Simulation summary

Rb₂NaRhBr₆, (10-10) slab, with a thickness of about 13 Å, orientation given in the ordered crystal's own axes; sX-LDA; VBM depth below vacuum: 6.6 eV